DFT results

formula	symmetry	system	theory	remark	result	lab value
ordered LiTa0.5Nb0.5O3	R-3	-	HSE06@PBE	-	calculated Eg 4.73 eV	-
GeSn4C	Cm	-	PET-MAD-S 1.6 (machine-learned potential)	-	bulk modulus B0 59 GPa	-
ordered Sc0.5Ga0.25Al0.25N	P3m1	external pressure of 3 GPa	PBE	-	calculated Eg 2.54 eV	-
Ag3NbSe4	Imm2	-	PBEsol	-	atomic volume 25.0 Å³ per atom	-
SrNi2Ge2	I4/mmm	-	MACE-MPA-0 (machine-learned potential)	-	atomic volume 18.1 Å³ per atom	-
rutile (TiO2)	-	under +2.25% shear between [100] and [001]	PBEsol	-	hole conductivity effective mass (directional harmonic mean) 2.991 m₀; strain energy 1.969 meV/atom; τ_shear 2.688 GPa	unstrained TiO2 (anatase, I41/amd): hole mass 0.8 m_e (298 K)
Zr3Co8Al	R3m	uniaxial [0001] strain of -3.6%	PBE	doubtful	total magnetic moment per atom 0.38 Bohr magnetons per atom	-
Pt2Al3	P-3m1	-	r²SCAN	-	DOS within ~0.2 eV of EF 0.164 states/eV per atom	-
BiSbSe4	Cmmm	-	revPBE	doubtful: it includes the strain energy of another functional's geometry	E_f 0.07 eV/atom	-
CoZnGe4	I4/mcm	-	PBE	-	atomic volume 16.3 Å³ per atom	-
CrRuO3	R3c	-	PBE	not the ground state	maximum spin magnetic moment on a single atom 2.301 μ_B	-
Sc2MgTl	Fm-3m	-	PBEsol	-	atomic volume 21.9 Å³ per atom	-
Hf2Ta5C7	I4/mmm	uniaxial [110] strain of +1%	PBE	-	average lateral strain -0.145 %	-
LuTiO3Cl	C2/m	under biaxial strain of -1.6% in the (010) plane	PET-MAD-S 1.6 (machine-learned potential)	-	strain energy 3.676 meV/atom; mean in-plane stress σ∥ (positive = tensile) -2.594 GPa	-
Cd4Zn2SSe5	P3m1	under biaxial strain of -0.5% in the (0001) plane	PBEsol	-	CBM effective mass 0.07 m₀	-
Ca2TiSiO6	Fm-3m	uniaxial [001] strain of +2.4%	rigid-ion Morse (force field)	-	strain energy 2.775 meV/atom; uniaxial stress σ (positive in tension) 3.490 GPa	-